* Sb7As5O18 [Pc, No. 7]: HSE06+D3 net magnetic moment μ 0.00 μB/atom
* LiMg2TcN4 [I-42m]: r2SCAN calculated density 3.46 g cm⁻³, cohesive energy (E_coh) 4.48 eV per atom
* dicesium molybdate (Cs2MoO4) [Pnma, No. 62]: r2SCAN calculated density 3.73 g cm⁻³, cohesive energy (E_coh) 4.88 eV per atom; vs lab value: density = 4.36 g/cm³ (orthorhombic, ceramic, 298 K, theoretical density from X-ray lattice parameters, powder XRD)
* NaCdP [P4/nmm, No. 129]: r2SCAN ε∞ 8.84, lowest zone-centre optical mode frequency 85 cm⁻¹, highest Γ-point phonon frequency including LO–TO splitting 293 cm⁻¹, average frequency ω_avg of the polar lattice vibrations 140 cm⁻¹
* ordered HgI0.5Br1.5 [C2, No. 5]: r²SCAN+rVV10 net magnetic moment μ 0.00 μB/atom
* Na5Sn [F-43m, No. 216]: r2SCAN net magnetic moment μ 0.00 μB/atom
* TlSiH2Br [P2_1/m, No. 11]: HSE06 calculated energy band gap 2.71 eV
* Ba2H2Te [P-3m1, No. 164]: r²SCAN+rVV10 calculated density 4.48 g cm⁻³, E_hull (compound itself excluded from the hull) 77 meV atom⁻¹, cohesive energy (E_coh) 3.50 eV per atom
* Na2LiAlF6 [R-3, No. 148]: r2SCAN calculated energy band gap 8.32 eV
* Cs2GeCl4 [Fmm2, No. 42]: r²SCAN, of the electrons alone, at long wavelengths refr. index 1.838, Δn 0.149
* tantalum arsenide (TaAs) [P-6m2, No. 187]: r2SCAN net magnetic moment μ 0.00 μB/atom
* TlInSiS4 [I222]: r²SCAN+rVV10 calculated density 4.27 g cm⁻³, E_hull (compound itself excluded from the hull) 25 meV atom⁻¹, cohesive energy (E_coh) 3.88 eV per atom; vs lab value: TlInSiS4 (orthorhombic): density = 4.34 g/cm³ (calculated from lattice parameters)